Calculated properties

When Sc5InN6 (space group Pmmm) is calculated with PBEsol, the polycrystalline transverse sound velocity is 5.332 km s⁻¹ and the ΘD (elastic) is 780.2 K.
We ran PBEsol on AuAg (space group R-3m) and found that its polycrystalline transverse sound velocity is 1.481 km s⁻¹ and its ΘD (elastic) is 194.8 K.
When La3YAl4S12 (space group Pm) is calculated with PBEsol, the polycrystalline transverse sound velocity is 3.036 km s⁻¹ and the ΘD (elastic) is 373.6 K.
We ran LDA on SnSi5 (space group Cmc21) and found that its polycrystalline transverse sound velocity is 3.503 km s⁻¹ and its ΘD (elastic) is 407.7 K.
We ran PET-OMAD-S (machine-learned potential) on Ga4Bi3Sb (space group P-43m) and found that its polycrystalline transverse sound velocity is 1.635 km s⁻¹ and its ΘD (elastic) is 173.5 K.
We ran PBEsol on La2TlO4F (space group C2/m) and found that its polycrystalline transverse sound velocity is 2.440 km s⁻¹ and its ΘD (elastic) is 333.7 K.
When Ga2Al2P3Sb (space group Cm) is calculated with PET-OMat-S (machine-learned potential), the polycrystalline transverse sound velocity is 3.274 km s⁻¹ and the ΘD (elastic) is 381.0 K.
When BeZnPb2Sb2As2 (space group P1) is calculated with PBEsol, the polycrystalline transverse sound velocity is 1.909 km s⁻¹ and the ΘD (elastic) is 210.5 K.
We ran PET-OMat-S (machine-learned potential) on Zn2Pd3PtSi4 (space group C2) and found that its polycrystalline transverse sound velocity is 2.380 km s⁻¹ and its ΘD (elastic) is 313.4 K.
When TaNbNi (space group Ima2) is calculated with MACE-MPA-0 (machine-learned potential), the polycrystalline transverse sound velocity is 2.169 km s⁻¹ and the ΘD (elastic) is 290.1 K.
When CsKWO2F4 (space group Cm) is calculated with PBEsol, the polycrystalline transverse sound velocity is 1.191 km s⁻¹ and the ΘD (elastic) is 150.9 K.
We ran r2SCAN on K3RbAu2Sb2 (space group Pm) and found that its polycrystalline transverse sound velocity is 1.268 km s⁻¹ and its ΘD (elastic) is 129.2 K.
When Cu3ScAl2O6 (space group C2/m) is calculated with r2SCAN, the polycrystalline transverse sound velocity is 3.826 km s⁻¹ and the ΘD (elastic) is 576.5 K.
When NaLi5 (space group P-62m) is calculated with PET-OMAD-S (machine-learned potential), the polycrystalline transverse sound velocity is 2.334 km s⁻¹ and the ΘD (elastic) is 275.2 K.
When CGeSi4 (space group Imm2) is calculated with PBEsol, the polycrystalline transverse sound velocity is 4.534 km s⁻¹ and the ΘD (elastic) is 586.5 K.
We ran PET-OMat-S (machine-learned potential) on Sr3CaSb8 (space group Cm) and found that its polycrystalline transverse sound velocity is 1.810 km s⁻¹ and its ΘD (elastic) is 189.1 K.